Calculated properties

Compound, Theory, Distance between the newly bonded Nb and H atoms in the first product [Å], Mayer bond order of the first product's new niobium–hydrogen bond, Hirshfeld charge of Nb in the first product [e], r(Ge–Cl) for the bond formed in the second product [Å], Ge–Cl Mayer bond order in the second product (new bond), Hirshfeld partial charge q(Ge) in the second product [e]
the gas-phase ligand exchange NbCl5 + GeH4 → NbHCl4 + GeH3Cl, ωB97X-D3(BJ), 1.70, 0.95, 0.70, 2.15, 1.01, 0.33